First-principles data

| Crystal | System | Method | Remark | Quadrupole coupling C_Q of ¹⁷O [MHz] |
|---|---|---|---|---|
| InGaZnO4 quenched into the amorphous state at 3 K ps⁻¹ | O atom (bonded to 1 In and 3 Zn at 1.97 to 2.12 Å), undefected host, quenched structure no. 1 | HSE06 on r2SCAN geometries | such values missed their lab check; a learned potential made the glass | 2.81 |